Calculated properties

We ran GGA-PBEsol on MgZr3Ir2NiIn2 in Amm2, No. 38 and found that its volume is 18.0 Å³/atom.
When B4NP2As in Pmm2, No. 25 is calculated with LDA, the volume is 10.3 Å³/atom.
We ran HSEsol on Sr2Cu2Cr2TeS5 in Pm, No. 6 (remark: doubtful) and found that its hole mass (harmonic mean over directions) is 1.028 m_e.
When Ga3AlBP5 in R3m is calculated with HSE06, the volume is 18.7 Å³/atom.
We ran MACE-MPA-0 (machine-learned potential) on BaScGa2O6 in R-3, No. 148 and found that its formation energy is -2.46 eV/atom.
We ran HSE06+D3 on GeBr3 in R-3 and found that its density is 3.350 g/cm³, its mean distance to the nearest neighbour is 2.286 Å, its lattice constant a is 6.887 Å, its lattice constant c is 22.61 Å and its mean distance from the Br site to its first shell of neighbours is 2.286 Å.
We ran HSE06 on Ir2NiCu2Al5 in Cm, No. 8 (+3% biaxial strain in the (010) plane) and found that its computed band gap is 0.00 eV.
When K2Au2TiTe4 in C222 is calculated with r²SCAN, the hole mass (harmonic mean over directions) is 0.564 m_e and the median energy of the optical transitions is 2.883 eV.
When MnPb2 in I4/mcm, No. 140 (on the lattice of MnSn2) is calculated with PBEsol+DMFT, the largest lasting moment of a d shell in the paramagnet is 2.424 μB and the largest instantaneous moment of a d shell is 2.893 μB.
When TiCu5 in F-43m, No. 216 is calculated with HSE06, the density of states within about 0.2 eV of the Fermi level is 0.487 states/eV per atom.
When Pd3PtNi6 in Cm (Cm order with 41% unlike pairs) is calculated with PET-OMat-S (machine-learned potential), the bulk modulus is 189 GPa.
When LiSmCu2P2 in P-3m1, No. 164 is calculated with GGA-PBEsol, the volume is 15.0 Å³/atom.
We ran SevenNet-0 (machine-learned potential) on Pt12FeNi2 in I4/m and found that its lowest optical phonon at the zone centre (negative if imaginary) is 58.98 cm⁻¹.
When LuNiPb in P63mc, No. 186 (at 4 GPa) is calculated with r²SCAN, the density of states within about 0.2 eV of the Fermi level is 0.648 states/eV per atom.
We ran MACE-MPA-0 (machine-learned potential) on LiSc2NbO6 in R3, No. 146 and found that its shear modulus (Hill average) is 58.23 GPa, its Young's modulus (Hill average) is 144.3 GPa, its elastic constant C11 is 211.2 GPa, its elastic constant C12 is 83.66 GPa, its elastic constant C13 is 34.57 GPa and its elastic constant C33 is 136.8 GPa.
We ran rev-vdW-DF2 on TiCo4Ir in F-43m and found that its volume is 11.9 Å³/atom.